Task: estimate the r2SCAN-L result for As_Se (site 1 of 7) in trigonal Pt4Se7Te (space group P3m1) (substitution level 1/21).
Answer: N(E) within ~0.4 eV of EF 0.250 states/eV per atom

Task: estimate the optB86b-vdW result for Cd substituting for Al in CrCuAl (space group P4/nmm) (1 in 8).
Answer: N(E) within ~0.4 eV of EF 0.477 states/eV per atom